Calculated properties

Within r²SCAN on HSE06 geometries, the C_{N}–C_{N} complex in c-BN (charge -1, spin 1/2, about C2v symmetry, nucleus: N with 4 B at 1.55 to 1.58 Å, 2.56 Å from the atom with the most spin, mean of 4 alike) (remark: in a test radical the isotropic part was over 25% off the all-electron value) is found to have an isotropic ¹⁴N hfcc of 2.00 MHz and an axial part b of the ¹⁴N hyperfine interaction (A∥ = a_iso + 2b) of 0.84 MHz.
Within r²SCAN on HSE06 geometries, Ag on Al's site in wurtzite AlN in P63mc (charge +1, spin 3/2, about C3v symmetry, nucleus: N with 3 Al at 1.88 to 1.90 Å and 1 Ag at 2.12 Å, 2.12 Å from the atom with the most spin, mean of 3 alike) (remark: in a test radical the isotropic part was over 25% off the all-electron value) is found to have an isotropic ¹⁴N hfcc of 10.2 MHz and an axial part b of the ¹⁴N hyperfine interaction (A∥ = a_iso + 2b) of 7.13 MHz.
Within DD-PBE0 on HSE06 geometries, the Be_{Ga}–F_{i} complex in wurtzite GaN (charge -1, spin 1/2, about Cs symmetry, nucleus: N with 4 Ga at 1.92 to 1.97 Å, 2.64 Å from the atom with the most spin) is found to have an isotropic ¹⁴N hfcc of 17.1 MHz, an axial part b of the ¹⁴N hyperfine interaction (A∥ = a_iso + 2b) of 4.19 MHz, a ¹⁴N nuclear quadrupole coupling constant of -0.41 MHz and a spin-up minus spin-down electron count in the atom's Voronoi cell of 0.077 electrons.
Within PBEsol on HSE06 geometries, the Al_{Si}–B_{Si} complex in beta-Si3N4 (charge -1, spin 1/2, about Cs symmetry, nucleus: N with 1 B at 1.63 Å, 1 Si at 1.78 Å and 1 Al at 1.90 Å, with the most spin) is found to have an isotropic ¹⁴N hfcc of 18.0 MHz, an axial part b of the ¹⁴N hyperfine interaction (A∥ = a_iso + 2b) of 29.6 MHz, a ¹⁴N nuclear quadrupole coupling constant of 2.92 MHz and a spin-up minus spin-down electron count in the atom's Voronoi cell of 0.608 electrons.